Formula; Space group; System; Functional; Remark; Result
RuV5Si2; P-4m2; -; HSEsol; -; computed band gap 0.0 eV
HfMgN2; R-3m; under 7.5 GPa; SevenNet-l3i5 (machine-learned potential); -; volume 11 Å³/atom
HfZrAsP; P-6m2; -; DFT (PBEsol); -; "density of states within about 0.2 eV of the Fermi level 0.247 states/eV per atom; shear modulus (Hill average) 82.23 GPa; Young's modulus (Hill average) 207.0 GPa; elastic constant C11 211.1 GPa; elastic constant C12 97.99 GPa; elastic constant C13 106.4 GPa"
SnLi2MgTe4; I-4; under 3 GPa; PET-OMAD-S (machine-learned potential); -; volume 29 Å³/atom
AlPt2Co2; C2/m; -; optB88-vdW; -; computed band gap 0.0 eV
H2HgNCl; Pmma; -; r2SCAN+D3(BJ); without LO-TO splitting; highest zone-center phonon 3367 cm-1
Ba2CaSnSe3S; Pm; -; r2SCAN meta-GGA; -; "highest zone-centre vibration of the computed cell 196.2 cm⁻¹; energy of mixing from Ba2CaSnSe4 and Ba2CaSnS4 in the P2/m structure 2.634 meV/atom"
Al2RuTi; F-43m; -; DFT (PBEsol); -; computed band gap 0.5 eV